Task: estimate the r²SCAN ΔSCF on r²SCAN+rVV10 geometries result for a surface Ir atom (bonded to O and 9 Ir, and to Br of the adsorbate; 1.1 Å below the adsorbate-free surface's top heavy atom; one of 3 alike) beside reacted SiBr4 (split into Br2Si (on Ir and O) and 2 × Br (on Ir)) on (111) surface of iridium with 25% of its fcc hollows occupied by oxygen in a 2×2 superstructure (θ = 0.98 nm⁻²) (remark: its lab check passed, but had no case like this; other products may be lower).
Answer: Ir 4f7/2 binding energy (referenced to the Fermi level, calibrated to one measured line) 60.68 eV, Ir 4f7/2 CLS relative to the substrate component -0.13 eV, Ir 4f7/2 CLS in the initial-state approximation, relative to the substrate peak -0.11 eV and final-state term of ΔE_B(Ir 4f7/2) relative to the substrate peak -0.02 eV